{"compound": "hexagonal Co3 Ge2 Nb1", "space_group": "P6_3/mmc, no. 194", "method": "MACE-MPA-0 (machine-learned potential)", "GH [GPa]": 80.83, "polycrystalline Young's modulus (Hill) [GPa]": 215.6, "elastic stiffness constant C11 [GPa]": 353.6, "elastic stiffness constant C12 [GPa]": 180.6, "elastic stiffness constant C13 [GPa]": 146.2, "elastic stiffness constant C33 [GPa]": 302.6}
{"compound": "cubic Ge1 O1 Ti3", "space_group": "Pm-3m, no. 221", "method": "hybrid DFT (HSE06)", "remark": "doubtful", "GH [GPa]": 97.70, "polycrystalline Young's modulus (Hill) [GPa]": 237.6, "elastic stiffness constant C11 [GPa]": 300.2, "elastic stiffness constant C12 [GPa]": 59.17, "elastic stiffness constant C44 [GPa]": 84.89, "VRH Poisson's ratio": 0.216}
{"compound": "monoclinic Br2 Cl1 Cs4 H1", "space_group": "P2/m, no. 10", "method": "DFT (r2SCAN)", "GH [GPa]": 5.60, "polycrystalline Young's modulus (Hill) [GPa]": 14.44, "VRH Poisson's ratio": 0.290, "longitudinal wave speed cL in a polycrystal [km s⁻¹]": 2.346, "vt (polycrystal) [km s⁻¹]": 1.275}
{"compound": "CrMnCu6", "space_group": "P4/mmm", "method": "PET-OMat-S (machine-learned potential)", "remark": "not the ground state", "GH [GPa]": 40.81, "polycrystalline Young's modulus (Hill) [GPa]": 109.5, "elastic stiffness constant C11 [GPa]": 140.9, "elastic stiffness constant C12 [GPa]": 106.7, "elastic stiffness constant C13 [GPa]": 100.5, "elastic stiffness constant C33 [GPa]": 142.4}
{"compound": "orthorhombic Ge4 Na2 O9", "space_group": "Pca2_1, no. 29", "method": "SevenNet-0 (machine-learned potential)", "GH [GPa]": 30.97, "polycrystalline Young's modulus (Hill) [GPa]": 80.86, "VRH Poisson's ratio": 0.306, "longitudinal wave speed cL in a polycrystal [km s⁻¹]": 5.153, "vt (polycrystal) [km s⁻¹]": 2.726, "Debye temperature derived from elastic moduli [K]": 388.2}
{"compound": "PtTi", "space_group": "P213", "system": "on the lattice of PtAl", "method": "PET-OMat-S (machine-learned potential)", "GH [GPa]": 24.97, "polycrystalline Young's modulus (Hill) [GPa]": 72.57, "elastic stiffness constant C11 [GPa]": 302.5, "elastic stiffness constant C12 [GPa]": 234.8, "elastic stiffness constant C44 [GPa]": 20.33, "VRH Poisson's ratio": 0.453}
{"compound": "orthorhombic Cd1 Hg2 S2 Se1", "space_group": "Cmc2_1, no. 36", "method": "Stillinger-Weber (force field)", "GH [GPa]": 26.76, "polycrystalline Young's modulus (Hill) [GPa]": 70.11, "VRH Poisson's ratio": 0.310, "longitudinal wave speed cL in a polycrystal [km s⁻¹]": 3.726, "vt (polycrystal) [km s⁻¹]": 1.955, "Debye temperature derived from elastic moduli [K]": 219.9}
{"compound": "trigonal Ga1 In5 P3 Sb3", "space_group": "P3m1, no. 156", "method": "MACE-MPA-0 (machine-learned potential)", "GH [GPa]": 18.75, "polycrystalline Young's modulus (Hill) [GPa]": 49.86, "elastic stiffness constant C11 [GPa]": 77.57, "elastic stiffness constant C12 [GPa]": 34.46, "elastic stiffness constant C13 [GPa]": 31.65, "elastic stiffness constant C33 [GPa]": 88.95}
{"compound": "GaAlPSb", "space_group": "P-4m2", "method": "DFT (PBEsol)", "GH [GPa]": 37.19, "polycrystalline Young's modulus (Hill) [GPa]": 93.95, "elastic stiffness constant C11 [GPa]": 124.0, "elastic stiffness constant C12 [GPa]": 25.90, "elastic stiffness constant C13 [GPa]": 48.30}
{"compound": "Cu4Rh2NiAl7", "space_group": "C2/m", "method": "PET-OMat-S (machine-learned potential)", "GH [GPa]": 54.08, "polycrystalline Young's modulus (Hill) [GPa]": 143.9, "VRH Poisson's ratio": 0.331, "longitudinal wave speed cL in a polycrystal [km s⁻¹]": 5.786, "vt (polycrystal) [km s⁻¹]": 2.911, "Debye temperature derived from elastic moduli [K]": 411.8}
{"compound": "tetragonal Cu1 Ge4 Ir8 Li3", "space_group": "I4/mmm, no. 139", "method": "PET-OMAD-S (machine-learned potential)", "GH [GPa]": 86.09, "polycrystalline Young's modulus (Hill) [GPa]": 225.5, "elastic stiffness constant C11 [GPa]": 321.3, "elastic stiffness constant C12 [GPa]": 157.2, "elastic stiffness constant C13 [GPa]": 131.2, "elastic stiffness constant C33 [GPa]": 298.2}
{"compound": "monoclinic Ag2 Se5 Sr2 Ti1", "space_group": "C2/m, no. 12", "method": "SevenNet-l3i5 (machine-learned potential)", "GH [GPa]": 17.71, "polycrystalline Young's modulus (Hill) [GPa]": 47.68, "VRH Poisson's ratio": 0.346, "longitudinal wave speed cL in a polycrystal [km s⁻¹]": 3.685, "vt (polycrystal) [km s⁻¹]": 1.787, "Debye temperature derived from elastic moduli [K]": 204.6}
{"compound": "trigonal Cd5 S2 Te4 Zn1", "space_group": "P3m1, no. 156", "method": "SOGGA", "GH [GPa]": 15.44, "polycrystalline Young's modulus (Hill) [GPa]": 41.87, "elastic stiffness constant C11 [GPa]": 72.77, "elastic stiffness constant C12 [GPa]": 36.48, "elastic stiffness constant C13 [GPa]": 34.09}
{"compound": "monoclinic O6 U1 V2", "space_group": "C2/m, no. 12", "method": "MACE-MPA-0 (machine-learned potential)", "GH [GPa]": 46.17, "polycrystalline Young's modulus (Hill) [GPa]": 125.8, "VRH Poisson's ratio": 0.363, "longitudinal wave speed cL in a polycrystal [km s⁻¹]": 5.752, "vt (polycrystal) [km s⁻¹]": 2.671, "Debye temperature derived from elastic moduli [K]": 386.6}
{"compound": "tetragonal Np1 Os2 Si2", "space_group": "I4/mmm, no. 139", "method": "DFT (r2SCAN)", "remark": "doubtful", "GH [GPa]": 90.18, "polycrystalline Young's modulus (Hill) [GPa]": 230.6, "elastic stiffness constant C11 [GPa]": 289.4, "elastic stiffness constant C12 [GPa]": 137.4, "elastic stiffness constant C13 [GPa]": 108.6, "elastic stiffness constant C33 [GPa]": 278.3}
{"compound": "monoclinic Ga1 In1 Li1 Na1 S4", "space_group": "C2, no. 5", "method": "MACE-MPA-0 (machine-learned potential)", "GH [GPa]": 12.83, "polycrystalline Young's modulus (Hill) [GPa]": 34.26, "Γ-point frequency of the computational cell's topmost phonon branch [cm-1]": 385.9, "total energy with respect to the I-4-ordered phase [meV/atom]": 36.30, "VRH Poisson's ratio": 0.335, "longitudinal wave speed cL in a polycrystal [km s⁻¹]": 4.193}
{"compound": "Fe8Rh3Mn2Ni3", "space_group": "Amm2", "method": "MACE-MPA-0 (machine-learned potential)", "GH [GPa]": 71.46, "polycrystalline Young's modulus (Hill) [GPa]": 184.9, "VRH Poisson's ratio": 0.294, "longitudinal wave speed cL in a polycrystal [km s⁻¹]": 5.263, "vt (polycrystal) [km s⁻¹]": 2.844, "Debye temperature derived from elastic moduli [K]": 410.1}
{"compound": "monoclinic Cu2 Fe1 Sc8", "space_group": "C2/m, no. 12", "method": "MACE-MPA-0 (machine-learned potential)", "GH [GPa]": 31.72, "polycrystalline Young's modulus (Hill) [GPa]": 82.91, "VRH Poisson's ratio": 0.307, "longitudinal wave speed cL in a polycrystal [km s⁻¹]": 5.293, "vt (polycrystal) [km s⁻¹]": 2.793, "Debye temperature derived from elastic moduli [K]": 341.6}
{"compound": "orthorhombic In2 S2 Te1", "space_group": "Immm, no. 71", "method": "SevenNet-l3i5 (machine-learned potential)", "GH [GPa]": 16.62, "polycrystalline Young's modulus (Hill) [GPa]": 42.96, "VRH Poisson's ratio": 0.292, "longitudinal wave speed cL in a polycrystal [km s⁻¹]": 3.410, "vt (polycrystal) [km s⁻¹]": 1.847, "Debye temperature derived from elastic moduli [K]": 200.4}
{"compound": "tetragonal F1 Li1 Pb1 Te1", "space_group": "P4/nmm, no. 129", "method": "DFT (PBEsol)", "GH [GPa]": 21.14, "polycrystalline Young's modulus (Hill) [GPa]": 55.10, "elastic stiffness constant C11 [GPa]": 82.09, "elastic stiffness constant C12 [GPa]": 31.95, "elastic stiffness constant C13 [GPa]": 35.07}
{"compound": "tetragonal Co1 Mn1 Ti6", "space_group": "I4/mmm, no. 139", "method": "SevenNet-0 (machine-learned potential)", "GH [GPa]": 25.16, "polycrystalline Young's modulus (Hill) [GPa]": 70.21, "elastic stiffness constant C11 [GPa]": 161.7, "elastic stiffness constant C12 [GPa]": 111.2, "elastic stiffness constant C13 [GPa]": 104.7, "elastic stiffness constant C33 [GPa]": 104.3}
{"compound": "FeCo5Pd", "space_group": "R3m", "method": "PET-OMat-S (machine-learned potential)", "GH [GPa]": 61.60, "polycrystalline Young's modulus (Hill) [GPa]": 164.8, "elastic stiffness constant C11 [GPa]": 295.0, "elastic stiffness constant C12 [GPa]": 118.9, "elastic stiffness constant C13 [GPa]": 96.31, "elastic stiffness constant C33 [GPa]": 309.1}
{"compound": "tetragonal Cd1 Ga2 Sc4 Zn1", "space_group": "P4/mmm, no. 123", "method": "SevenNet-0 (machine-learned potential)", "GH [GPa]": 10.61, "polycrystalline Young's modulus (Hill) [GPa]": 30.34, "elastic stiffness constant C11 [GPa]": 94.31, "elastic stiffness constant C12 [GPa]": 54.90, "elastic stiffness constant C13 [GPa]": 68.36, "elastic stiffness constant C33 [GPa]": 74.98}
{"compound": "ScNbCo4", "space_group": "F-43m", "method": "MACE-MPA-0 (machine-learned potential)", "GH [GPa]": 60.23, "polycrystalline Young's modulus (Hill) [GPa]": 161.6, "elastic stiffness constant C11 [GPa]": 234.8, "elastic stiffness constant C12 [GPa]": 137.4, "elastic stiffness constant C44 [GPa]": 69.45, "VRH Poisson's ratio": 0.341}
{"compound": "trigonal Cd3 Pb2 S6 Sn1", "space_group": "P3m1, no. 156", "method": "PET-OMAD-S (machine-learned potential)", "GH [GPa]": 27.00, "polycrystalline Young's modulus (Hill) [GPa]": 71.11, "elastic stiffness constant C11 [GPa]": 94.71, "elastic stiffness constant C12 [GPa]": 43.99, "elastic stiffness constant C13 [GPa]": 52.16, "elastic stiffness constant C33 [GPa]": 97.11}
{"compound": "Fe3Pd5", "space_group": "P4/mmm", "method": "PET-OMat-S (machine-learned potential)", "GH [GPa]": 63.49, "polycrystalline Young's modulus (Hill) [GPa]": 165.2, "elastic stiffness constant C11 [GPa]": 241.4, "elastic stiffness constant C12 [GPa]": 55.40, "elastic stiffness constant C13 [GPa]": 113.1, "elastic stiffness constant C33 [GPa]": 200.4}
{"compound": "monoclinic Co1 Fe1 Pd4 Pt10", "space_group": "C2/m, no. 12", "method": "EAM (force field)", "GH [GPa]": 35.19, "polycrystalline Young's modulus (Hill) [GPa]": 100.6, "VRH Poisson's ratio": 0.429, "longitudinal wave speed cL in a polycrystal [km s⁻¹]": 4.021, "vt (polycrystal) [km s⁻¹]": 1.415, "Debye temperature derived from elastic moduli [K]": 195.4}
{"compound": "cubic Al1 Hf3", "space_group": "Pm-3n, no. 223", "method": "PET-MAD-S 1.6 (machine-learned potential)", "GH [GPa]": 47.30, "polycrystalline Young's modulus (Hill) [GPa]": 122.7, "elastic stiffness constant C11 [GPa]": 180.1, "elastic stiffness constant C12 [GPa]": 61.14, "elastic stiffness constant C44 [GPa]": 40.55, "VRH Poisson's ratio": 0.297}
{"compound": "tetragonal Mg1 Ni4 Zn3", "space_group": "P4/mmm, no. 123", "method": "MACE-MPA-0 (machine-learned potential)", "GH [GPa]": 49.81, "polycrystalline Young's modulus (Hill) [GPa]": 132.1, "elastic stiffness constant C11 [GPa]": 185.9, "elastic stiffness constant C12 [GPa]": 73.60, "elastic stiffness constant C13 [GPa]": 118.7, "elastic stiffness constant C33 [GPa]": 141.3}
{"compound": "Sr2Zr3O8", "space_group": "C2/m", "method": "MACE-MPA-0 (machine-learned potential)", "GH [GPa]": 36.98, "polycrystalline Young's modulus (Hill) [GPa]": 98.55, "VRH Poisson's ratio": 0.333, "longitudinal wave speed cL in a polycrystal [km s⁻¹]": 5.646, "vt (polycrystal) [km s⁻¹]": 2.828, "Debye temperature derived from elastic moduli [K]": 375.3}
{"compound": "orthorhombic Ir1 Ni5 Ta1 Ti1", "space_group": "Pmm2, no. 25", "method": "DFT (PBEsol)", "GH [GPa]": 118.2, "polycrystalline Young's modulus (Hill) [GPa]": 305.1, "VRH Poisson's ratio": 0.291, "longitudinal wave speed cL in a polycrystal [km s⁻¹]": 5.723, "vt (polycrystal) [km s⁻¹]": 3.109, "Debye temperature derived from elastic moduli [K]": 449.4}
{"compound": "monoclinic Cs1 H1 P1", "space_group": "C2/m, no. 12", "system": "in the unit cell of CsAsH", "method": "DFT (r2SCAN)", "GH [GPa]": 4.23, "polycrystalline Young's modulus (Hill) [GPa]": 10.68, "VRH Poisson's ratio": 0.263, "longitudinal wave speed cL in a polycrystal [km s⁻¹]": 2.068, "vt (polycrystal) [km s⁻¹]": 1.172}